compound & symmetry & system & functional & remark & result \\
\hline
CdGeO2 & P4/nmm & on the lattice of CdSnO2 & r²SCAN+rVV10 & - & electron effective mass m* 0.59 m₀ \\
Sc3In2N5 & #139 & - & PET-OMAD-S (machine-learned potential) & - & lowest q = 0 optical phonon frequency ν_opt (minus sign if imaginary) 94.80 1/cm \\
In2GaAs3 & #119 & at the lattice parameters of In2GaP3 & PBEsol & - & average nearest-neighbor distance ⟨dNN⟩ 2.460 Å; mean As-site bond distance (CN = 4) 2.484 Å \\
Al2Ga2PAs3 & #160 & - & SevenNet-0 (machine-learned potential) & - & E_form -0.46 eV atom⁻¹ \\
Ta2Nb2CN3 & P3m1 & - & PBE & - & volume 10.8 Å^3/atom \\
HfSnO4 & P-4m2 & at 3 GPa & r2SCAN & - & hole conductivity effective mass (directional harmonic mean) 1.645 m₀ \\
lithiophilite (lithium manganese phosphate) & - & uniaxial strain ε = -1.5% along [001] & PBEsol & not the ground state & total magnetic moment per atom 0.71 μB per atom \\
In2SeS & - & two-dimensional (2D) nanosheet, biaxial strain ε∥ = +3% & HSE06@PBE & - & computed Eg 1.99 eV \\